- fluorinated silicate glass (SiOF) containing 7 at.% F (Si36F8O68 cell), one NH3 molecule, most stable site in a single supercell, center 1.19 Å from the nearest unperturbed host atom, shortest guest–host distance d(N–Si) = 1.97 Å: r²SCAN+rVV10 (remark: not checked against measurements; the glass is a bond-switching model) solution energy (from the free gas, negative if bound) -0.55 eV, zero-point correction to the solution energy 0.17 eV
- TiTaN2 in #141, Ru-for-Ta substitution (Ru_Ta), alloy with an ordered atomic arrangement: RPBE on r²SCAN geometries (remark: not checked against measurements) solution energy (against bulk Ru and bulk Ta) 2.94 eV
- one extra Zn atom in organosilicate glass (SiCOH) with a 1:1 methyl:Si ratio, charge state +1, EF at midgap, averaged over the lowest-energy site of each cell: r²SCAN+rVV10 on r²SCAN geometries (remark: not checked against measurements; the glass is a bond-switching model) solution energy (against bulk Zn) 2.51 eV, solution energy (against a free Zn atom) 0.82 eV
- amorphous silicon oxycarbide with 9% C and no H (modelled as Si42C10O64), one CO molecule, at one cell's lowest site, centred 3.15 Å from the nearest atom of the undisturbed glass, closest contact C to O 2.96 Å: r²SCAN on r²SCAN+rVV10 geometries (remark: not checked against measurements; the glass is a bond-switching model; for the intact gas, which may also react with the glass) solution energy (from the free gas, negative if bound) -0.10 eV
- low-density non-crystalline SiO2, one HF molecule, most stable site in a single supercell, center 2.65 Å from the nearest unperturbed host atom, shortest guest–host distance d(H–O) = 1.71 Å: r²SCAN+rVV10 (remark: not checked against measurements; the glass is a bond-switching model) solution energy (from the free gas, negative if bound) -0.48 eV, zero-point correction to the solution energy 0.07 eV
- added Mo atom in a-SiOCN (11% H), charge state q = 0, lowest-energy site per supercell, averaged over supercells: PBEsol on r²SCAN geometries (remark: not checked against measurements; the glass is a bond-switching model) solution energy (against bulk Mo) 4.61 eV, solution energy (against a free Mo atom) -2.51 eV
- TiAl3 in #139, Na-for-Ti substitution (Na_Ti): PBEsol on r²SCAN geometries (remark: not checked against measurements) solution energy (against bulk Na and bulk Ti) 2.89 eV
- non-crystalline Si4O5N2, one triplet O2 molecule, lowest-energy site in one cell, centered 2.97 Å from the nearest atom of the pristine glass, shortest O–O contact 2.94 Å: r²SCAN+rVV10 (remark: not checked against measurements; a learned potential made the glass; the search can miss sites where the gas takes an electron or reacts) solution energy (from the free gas, negative if bound) -0.33 eV, zero-point correction to the solution energy 0.02 eV
- NiAl in #221, Rh-for-Al substitution (Rh_Al), Δμi ≤ 0 and vacancy E_f ≥ 0 as the only bounds on the rich limits, no limits from other compounds: PBEsol on r²SCAN geometries (remark: not checked against measurements) solution energy (Ni-rich, Rh from bulk Rh) -0.12 eV, solution energy (Al-rich, Rh from bulk Rh) 0.99 eV
- Ta2C in P-3m1, interstitial Ag: RPBE on r²SCAN geometries (remark: not checked against measurements; a lower, disordered structure isn't counted) solution energy (against bulk Ag) 8.11 eV
- extra Pb atom in porous organosilicate glass (SiCOH) with two methyl groups to three Si, charge state q = 0, lowest-energy site per supercell, averaged over supercells: r²SCAN+rVV10 on r²SCAN geometries (remark: not checked against measurements; the glass is a bond-switching model) solution energy (against bulk Pb) 2.26 eV, solution energy (against a free Pb atom) -0.84 eV
- interstitial Mg in OSG (SiCOH) (a quarter of bridging linkages CH2), charge state +2, EF at midgap, averaged over the lowest-energy site of each cell: DD-PBE0 on r²SCAN geometries (remark: not checked against measurements; the glass is a bond-switching model) solution energy (against a free Mg atom) -1.08 eV